First-principles data

Crystal, Space group, Case, Theory, Remark, Result
CaAuIn, "Pnma, no. 62", "(100) face, 14.6 Å thin film", WC, -, DOS near EF (about ±0.2 eV) 0.501 states/eV per atom
ZrCoBC, -, "(100) film, about 10 Å thick (on the ordered crystal's own axes), with Pt for the outermost Co", r²SCAN, -, DOS near EF (about ±0.2 eV) 0.341 states/eV per atom
CoCu2Al, "C2/m, no. 12", "(010) face, 8.1 Å thin film", r²SCAN, -, DOS near EF (about ±0.2 eV) 0.389 states/eV per atom; spin polarisation of the electronic states near the Fermi level -14.70 %; largest atomic spin magnetic moment 1.858 Bohr magnetons
Au2Al, -, "(110) film, about 10 Å thick, with Hg for the outermost Au", LDA, doubtful, DOS near EF (about ±0.2 eV) 0.258 states/eV per atom
Ag4Al3, Cm, "(010) surface, 7.4 Å film", mBEEF, -, DOS near EF (about ±0.2 eV) 0.305 states/eV per atom
La5SiTe4, I4/m, -, r²SCAN+SOC, -, DOS near EF (about ±0.2 eV) 0.556 states/eV per atom
CoPdNi3, R3m, "(11-20) surface, 7.6 Å film", r²SCAN, -, DOS near EF (about ±0.2 eV) 0.952 states/eV per atom; spin polarisation of the electronic states near the Fermi level -68.78 %; largest atomic spin magnetic moment 2.104 Bohr magnetons
SrMg2PtGa, "I4mm, no. 107", "(100) face, 6.6 Å thin film", PBEsol, doubtful, DOS near EF (about ±0.2 eV) 0.550 states/eV per atom